Computed values

At the HSE level, a P–H defect pair (P(S)–Hᵢ) in molybdenite (molybdenum(IV) sulfide) (P6₃/mmc) (remark: shallow levels aren't counted) shows an equilibrium charge state over the whole gap of 0 e.

According to r²SCAN, the 193Ir Mössbauer spectrum of LaIrPtSn₂ (P4/nmm) has an iridium quadrupole splitting Δ of -0.15 mm/s, an Ir-site Vzz of -0.94 ×10²¹ V/m² and an EFG asymmetry parameter η at the Ir site of 0.00.

At the r²SCAN level, CaRuIrC₂ (I4̄m2) shows an EFG asymmetry parameter η at the C site of 0.99.

At the r²SCAN level, Ca₃OsN₃ (P6₃/m) shows an Os-site Vzz of 33.7 ×10²¹ V/m² and an EFG asymmetry parameter η at the Os site of 0.00.

At the r2SCAN+rVV10 with HSE06 band edges level, P21/m PbTi3O7(100) on P21/m Bi2In4S9(001) (remark: this method missed its lab check) shows a band offset CBM(PbTi₃O₇) − CBM(Bi₂In₄S₉) of 0.25 eV.

At the r²SCAN level, AuSe (gold monoselenide) (C2/c) shows an Au-site Vzz of -29.1 ×10²¹ V/m², an EFG asymmetry parameter η at the Au site of 0.82, a modulus of the gold nuclear quadrupole coupling e²Qq/h of 385 MHz and a highest NQR transition frequency for Au of 213 MHz.

According to r2SCAN + spin-orbit coupling, CoTa₂Se₅ (Cmcm) has a m_orb(Ta) for M ∥ b of -0.018 μB.

At the r2SCAN + spin-orbit coupling level, ZrVSe₄ (C2/m) shows a magnetic anisotropy energy density of 0.36 MJ/m³ and a MCA energy of 0.31 meV per magnetic atom.

According to r²SCAN, MgAu₄ (I4/m) has a modulus of the gold nuclear quadrupole coupling e²Qq/h of 73.1 MHz and a highest NQR transition frequency for Au of 41.3 MHz.

According to r2SCAN with HSE06 band edges, a Eu atom occupying a Tm lattice site (Eu(Tm)) in Tm₄O₄(BO₃)Cl (P2₁/c) (Wyckoff position 4e (0.32, 0.61, 0.78), at the chemical potential limit most favorable to the defect) has a formation energy at the VBM for charge state +1 of -0.42 eV and a formation energy at the VBM for charge state 0 of 0.26 eV.

According to HSE06 + spin-orbit coupling, holes in the valence band of Bi₄GeTe₇ (P3̄m1) has a Seebeck coefficient (1e+18 cm⁻³ doping, 600 K) of 28 μV K⁻¹.

At the r²SCAN level, the 193Ir Mössbauer spectrum of La₄Ir₂Sn₃Ge₂ (C2/m) shows an iridium quadrupole splitting Δ of 2.67 mm/s, an Ir-site Vzz of 17.0 ×10²¹ V/m² and an EFG asymmetry parameter η at the Ir site of 0.37.